Simulation summary

## trigonal Fe₂Co₃Ge [P3̄m1]
r²SCAN results
net spin moment: 1.83 Bohr magnetons per atom

## triclinic Ba₈Cr₇SbF₄₀ [P1], gap: own, wavelength: 589, thickness: 500
r²SCAN+U with independent particles and r²SCAN+U's gap, at long wavelengths results
n(0) (IPA): 1.63
Δn(ω→0) in the IPA: 0.023

## monoclinic Hg₅Se [C2/m]
r²SCAN+rVV10 results
calculated E_gap: 0.00 eV

## triclinic Zn₂Ta₂O₇ [P1̄]
r²SCAN results
calculated E_gap: 3.95 eV